Simulation summary

Task: estimate the TASK result for C_O+H near the a-SiO2/a-InGaZnO4 interface (model 2) (6.6 Å into the a-InGaZnO4 from interface 1) (remark: one site in one model; a metastable level in HSE06; the glass itself may hold the carrier; the passivant doesn't stay bonded at the defect; the defect moves or rebonds away from this site; a nearby site is lower; a lower state of another sort isn't counted; includes a wider rearrangement of the stack; an unsure charge correction; its depth differs with its charge; the same calculation in HSE06 missed its lab check).
Answer: thermodynamic charge-state transition energy (+5/+4) measured from the valence band top of amorphous InGaZnO4 0.67 eV

Q: What does HISS give for oxygen-vacancy–nitrogen complex near the interface of an amorphous Al2O3 film on amorphous InGaZnO4 (6.4 Å into the a-InGaZnO4 from interface 1) (remark: one site in one model; a metastable level in HSE06; the passivant doesn't stay bonded at the defect; includes a wider rearrangement of the stack; an unsure charge correction; its depth differs with its charge; the same calculation in HSE06 missed its lab check)?
A: The thermodynamic charge-state transition energy (+5/+4) measured from the valence band top of amorphous InGaZnO4 is 2.37 eV.

Q: What does HSE06 give for the oxygen vacancy with 2 adjacent Hf replaced by 2 La near the interface between amorphous HfO2 and amorphous InGaZnO4 (5.7 Å into the a-HfO2 from interface 1) (remark: one site in one model; involves a charge at which the stack's own anions bond to each other; this method missed its lab check)?
A: The thermodynamic charge-state transition energy (+2/0) measured from the valence band top of amorphous InGaZnO4 is 1.88 eV.